DFT results

## β-Ga2O3 (C2/m) with P on 4.17% of the Ga sites (1.6×10²¹ cm⁻³), periodic array of neutral dopants, site beside 4 O, at the undoped r2SCAN lattice, site symmetry m, no spin-orbit coupling
TASK on r²SCAN geometries results
remark: not checked against measurements; another form is close in energy, and other methods may prefer it
relative conduction band velocity at E_F assuming one electron per dopant (doped over undoped, with the dopant-array band-folding correction): 0.95
Bloch character of the unfolded conduction band at the filling level for one electron per dopant atom: 78 %
P contribution to the conduction band at the energy reached by filling it with one electron per dopant: 2.8 %
projection of the pristine host conduction band onto the atom the dopant replaces, at the Fermi energy assuming one electron per dopant: 2.2 %

## In-doped wurtzite CdS (P6₃mc) with In on 2.78% of the Cd sites (5.5×10²⁰ cm⁻³), neutral dopants in a periodic supercell, lattice constants fixed at the undoped r2SCAN+rVV10 values, without SOC
LAK on r²SCAN geometries results
remark: not checked against measurements
Fermi velocity relative to that of the undoped band, corrected for supercell zone folding: 0.96
Bloch character of the unfolded band at the Fermi energy: 84 %
In character of the band at the Fermi surface: 12 %
percentage contribution of the replaced atom to the undoped band at the Fermi level: 1.3 %

## ZnTe:As (F-43m, [As] = 1.1×10²¹ cm⁻³, 6.25% of the Te sublattice), neutral dopants in a periodic supercell, lattice constants fixed at the undoped r2SCAN+rVV10 values, without SOC
HSE06 on r²SCAN geometries results
remark: not checked against measurements
Fermi velocity relative to that of the undoped band, corrected for supercell zone folding: 1.01
Bloch character of the unfolded band at the Fermi energy: 88 %
As character of the band at the Fermi surface: 8.6 %
percentage contribution of the replaced atom to the undoped band at the Fermi level: 5.3 %

## GaAlAs2 (P-4m2) with Si on 6.25% of the Ga sites (6.8×10²⁰ cm⁻³), ordered alloy, periodic array of neutral dopants, at the undoped r2SCAN lattice, no spin-orbit coupling
TASK on r²SCAN geometries results
remark: not checked against measurements
Fermi velocity relative to that of the undoped band, corrected for supercell zone folding: 0.97
Bloch character of the unfolded band at the Fermi energy: 87 %
Si character of the band at the Fermi surface: 8.3 %
percentage contribution of the replaced atom to the undoped band at the Fermi level: 3.2 %

## heavily beryllium-doped InAlP2 (P-4m2) with 12.5% indium-site substitution (1.4×10²¹ cm⁻³), ordered alloy phase, periodic dopants in the neutral charge state, undoped r2SCAN lattice vectors, spin-orbit effects omitted
DFT-r2SCAN results
remark: not checked against measurements
Fermi velocity relative to that of the undoped band, corrected for supercell zone folding: 1.01
Bloch character of the unfolded band at the Fermi energy: 96 %
Be character of the band at the Fermi surface: 1.3 %
percentage contribution of the replaced atom to the undoped band at the Fermi level: 2.2 %

## Si3Ge (P-4m2) with Tl on 6.25% of the Ge sites (7.5×10²⁰ cm⁻³), ordered alloy, periodic array of neutral dopants, at the undoped r2SCAN lattice, no spin-orbit coupling
HSE06 on r²SCAN geometries results
remark: not checked against measurements
Fermi velocity relative to that of the undoped band, corrected for supercell zone folding: 0.99
Bloch character of the unfolded band at the Fermi energy: 71 %
Tl character of the band at the Fermi surface: 9.7 %
percentage contribution of the replaced atom to the undoped band at the Fermi level: 2.1 %

## anatase TiO2 (I41/amd) doped with Sb on 3.12% of the Ti sites (9.1×10²⁰ cm⁻³), periodic neutral impurities, r2SCAN lattice of the undoped host, spin-orbit coupling neglected
TASK on r²SCAN geometries results
remark: not checked against measurements
Fermi velocity relative to that of the undoped band, corrected for supercell zone folding: 0.96
Bloch character of the unfolded band at the Fermi energy: 94 %
Sb character of the band at the Fermi surface: 0.1 %
percentage contribution of the replaced atom to the undoped band at the Fermi level: 3.0 %

## Ge-doped MgZnO2 (Pmc2₁) with 3.12% of the Zn sites replaced by Ge (6.6×10²⁰ cm⁻³), ordered alloy host, neutral dopants in a periodic supercell, lattice fixed at undoped r2SCAN values, C_s site, without spin-orbit coupling
LAK on r²SCAN geometries results
remark: not checked against measurements; another form is close in energy, and other methods may prefer it
relative conduction band velocity at E_F assuming one electron per dopant (doped over undoped, with the dopant-array band-folding correction): 0.94
Bloch character of the unfolded conduction band at the filling level for one electron per dopant atom: 87 %
Ge contribution to the conduction band at the energy reached by filling it with one electron per dopant: 2.2 %
projection of the pristine host conduction band onto the atom the dopant replaces, at the Fermi energy assuming one electron per dopant: 1.0 %

## GaAlAs2 (P-4m2) doped with beryllium to 3.4×10²⁰ cm⁻³ (3.12% of the gallium sites), ordered alloy phase, periodic dopants in the neutral charge state, undoped r2SCAN lattice vectors, spin-orbit effects omitted
TASK on r²SCAN geometries results
remark: not checked against measurements
Fermi velocity relative to that of the undoped band, corrected for supercell zone folding: 0.99
Bloch character of the unfolded band at the Fermi energy: 98 %
Be character of the band at the Fermi surface: 0.5 %
percentage contribution of the replaced atom to the undoped band at the Fermi level: 0.4 %

## zinc-blende SiC (3C, F-43m) with 3.12% Zn substitution on the C sublattice (1.5×10²¹ dopants/cm³), periodic neutral impurities, r2SCAN lattice of the undoped host, spin-orbit coupling neglected
TASK on r²SCAN geometries results
remark: not checked against measurements
ratio of doped to undoped valence-band velocity, folding-corrected, at the level for one hole per dopant: 0.92
retained unfolding weight (valence band, at the level for 1 hole per dopant): 71 %
valence-band weight on Zn at the depth one hole per dopant would empty the band to: 0.8 %
percentage of valence-band character on the replaced atom in the pristine host at the Fermi energy set by one hole per dopant: 2.3 %

## In2O3 in the Ia-3 structure with 1.56% substitution of In by La (4.8×10²⁰ cm⁻³), neutral dopants periodically arranged on sites of symmetry 2 with 6-fold oxygen coordination, undoped lattice constants from r2SCAN, SOC omitted
TASK on r²SCAN geometries results
remark: not checked against measurements; another form is close in energy, and other methods may prefer it
relative conduction band velocity at E_F assuming one electron per dopant (doped over undoped, with the dopant-array band-folding correction): 0.99
Bloch character of the unfolded conduction band at the filling level for one electron per dopant atom: 98 %
La contribution to the conduction band at the energy reached by filling it with one electron per dopant: 0.2 %
projection of the pristine host conduction band onto the atom the dopant replaces, at the Fermi energy assuming one electron per dopant: 0.9 %

## α-Ga2O3 (R-3c) with Hf on 6.25% of the Ga sites (2.6×10²¹ cm⁻³), periodic array of neutral dopants, at the undoped r2SCAN lattice, no spin-orbit coupling
LAK on r²SCAN geometries results
remark: not checked against measurements
Fermi velocity relative to that of the undoped band, corrected for supercell zone folding: 0.91
Bloch character of the unfolded band at the Fermi energy: 87 %
Hf character of the band at the Fermi surface: 6.5 %
percentage contribution of the replaced atom to the undoped band at the Fermi level: 3.3 %

## GaSb:Te (F-43m, [Te] = 1.1×10²¹ cm⁻³, 6.25% of the Sb sublattice), neutral dopants in a periodic supercell, lattice constants fixed at the undoped r2SCAN+rVV10 values, without SOC
DFT-r2SCAN results
remark: not checked against measurements
Fermi velocity relative to that of the undoped band, corrected for supercell zone folding: 0.98
Bloch character of the unfolded band at the Fermi energy: 93 %
Te character of the band at the Fermi surface: 5.5 %
percentage contribution of the replaced atom to the undoped band at the Fermi level: 3.3 %

## InAs:Hg (F-43m, [Hg] = 1.1×10²¹ cm⁻³, 6.25% of the In sublattice), neutral dopants in a periodic supercell, lattice constants fixed at the undoped r2SCAN+rVV10 values, without SOC
LAK on r²SCAN geometries results
remark: not checked against measurements
Fermi velocity relative to that of the undoped band, corrected for supercell zone folding: 1.01
Bloch character of the unfolded band at the Fermi energy: 76 %
Hg character of the band at the Fermi surface: 7.6 %
percentage contribution of the replaced atom to the undoped band at the Fermi level: 1.7 %

## SrTiO3 in the cubic Pm-3m structure with 3.7% of the Ti atoms replaced by Si (6.2×10²⁰ cm⁻³), periodic neutral impurities, r2SCAN lattice of the undoped host, spin-orbit coupling neglected
TASK on r²SCAN geometries results
remark: not checked against measurements
relative conduction band velocity at E_F assuming one electron per dopant (doped over undoped, with the dopant-array band-folding correction): 1
Bloch character of the unfolded conduction band at the filling level for one electron per dopant atom: 86 %
Si contribution to the conduction band at the energy reached by filling it with one electron per dopant: 0.0 %
projection of the pristine host conduction band onto the atom the dopant replaces, at the Fermi energy assuming one electron per dopant: 3.6 %

## Ti-substituted 3C-SiC (F-43m, 1.56% of the Si sublattice, dopant concentration 7.6×10²⁰ cm⁻³), periodic neutral impurities, r2SCAN lattice of the undoped host, spin-orbit coupling neglected
LAK on r²SCAN geometries results
remark: not checked against measurements
relative conduction band velocity at E_F assuming one electron per dopant (doped over undoped, with the dopant-array band-folding correction): 0.93
Bloch character of the unfolded conduction band at the filling level for one electron per dopant atom: 92 %
Ti contribution to the conduction band at the energy reached by filling it with one electron per dopant: 9.5 %
projection of the pristine host conduction band onto the atom the dopant replaces, at the Fermi energy assuming one electron per dopant: 1.2 %

## GaP (F-43m) with Te on 6.25% of the P sites (1.5×10²¹ cm⁻³), periodic array of neutral dopants, at the undoped r2SCAN lattice, no spin-orbit coupling
DFT-r2SCAN results
remark: not checked against measurements
Fermi velocity relative to that of the undoped band, corrected for supercell zone folding: 1.01
Bloch character of the unfolded band at the Fermi energy: 95 %
Te character of the band at the Fermi surface: 3.5 %
percentage contribution of the replaced atom to the undoped band at the Fermi level: 2.5 %

## InSb (F-43m) with Si on 3.12% of the Sb sites (4.5×10²⁰ cm⁻³), periodic array of neutral dopants, at the undoped r2SCAN+rVV10 lattice, no spin-orbit coupling
HSE06 on r²SCAN geometries results
remark: not checked against measurements
Fermi velocity relative to that of the undoped band, corrected for supercell zone folding: 1
Bloch character of the unfolded band at the Fermi energy: 99 %
Si character of the band at the Fermi surface: 1.6 %
percentage contribution of the replaced atom to the undoped band at the Fermi level: 2.5 %

## Zn2SnO4 (P4122):Ce_Zn 6.25%, 1.5×10²¹ cm⁻³, neutral dopants periodically arranged on sites of symmetry 2 with 4-fold oxygen coordination, undoped lattice constants from r2SCAN, SOC omitted
DFT-r2SCAN results
remark: not checked against measurements
Fermi velocity relative to that of the undoped band, corrected for supercell zone folding: 0.97
Bloch character of the unfolded band at the Fermi energy: 90 %
Ce character of the band at the Fermi surface: 3.3 %
percentage contribution of the replaced atom to the undoped band at the Fermi level: 1.9 %

## Si:Pb (Fd-3m, [Pb] = 3.9×10²⁰ cm⁻³, 0.781% of Si sites), periodic neutral impurities, r2SCAN lattice of the undoped host, spin-orbit coupling neglected
LAK on r²SCAN geometries results
remark: not checked against measurements
relative conduction band velocity at E_F assuming one electron per dopant (doped over undoped, with the dopant-array band-folding correction): 1
Bloch character of the unfolded conduction band at the filling level for one electron per dopant atom: 98 %
Pb contribution to the conduction band at the energy reached by filling it with one electron per dopant: 1.2 %
projection of the pristine host conduction band onto the atom the dopant replaces, at the Fermi energy assuming one electron per dopant: 0.8 %

## HfS2, P-3m1 phase, with 2.08% of S replaced by N (6.2 × 10^20 cm^-3), bulk layered structure, periodically repeated neutral impurities, r2SCAN+rVV10 lattice of the pure host, spin-orbit coupling not included
LAK on r²SCAN+rVV10 geometries results
remark: not checked against measurements
Fermi velocity relative to that of the undoped band, corrected for supercell zone folding: 0.93
Bloch character of the unfolded band at the Fermi energy: 93 %
N character of the band at the Fermi surface: 0.6 %
percentage contribution of the replaced atom to the undoped band at the Fermi level: 2.0 %

## MgZnO2 (Pmc21) with F on 6.25% of the O sites (2.6×10²¹ cm⁻³), ordered alloy, periodic array of neutral dopants, site beside 2 Mg and 2 Zn, at the undoped r2SCAN lattice, site symmetry m, no spin-orbit coupling
TASK on r²SCAN geometries results
remark: not checked against measurements; another form is close in energy, and other methods may prefer it
Fermi velocity relative to that of the undoped band, corrected for supercell zone folding: 0.99
Bloch character of the unfolded band at the Fermi energy: 95 %
F character of the band at the Fermi surface: 2.6 %
percentage contribution of the replaced atom to the undoped band at the Fermi level: 3.5 %

## rhenium-doped 2H-MoSe2 (P63/mmc) at a doping level of 6.7×10²⁰ atoms/cm³ (4.17% Mo-site substitution), bulk layered structure, periodically repeated neutral impurities, r2SCAN+rVV10 lattice of the pure host, spin-orbit coupling not included
LAK on r²SCAN+rVV10 geometries results
remark: not checked against measurements
Fermi velocity relative to that of the undoped band, corrected for supercell zone folding: 0.99
Bloch character of the unfolded band at the Fermi energy: 92 %
Re character of the band at the Fermi surface: 3.8 %
percentage contribution of the replaced atom to the undoped band at the Fermi level: 3.1 %

## Se-site-doped ZnSe (F-43m) with 6.9×10²⁰ Cl atoms per cm³ (3.12% of that sublattice), periodic neutral impurities, r2SCAN lattice of the undoped host, spin-orbit coupling neglected
HSE06 on r²SCAN geometries results
remark: not checked against measurements
Fermi velocity relative to that of the undoped band, corrected for supercell zone folding: 0.99
Bloch character of the unfolded band at the Fermi energy: 92 %
Cl character of the band at the Fermi surface: 2.9 %
percentage contribution of the replaced atom to the undoped band at the Fermi level: 1.8 %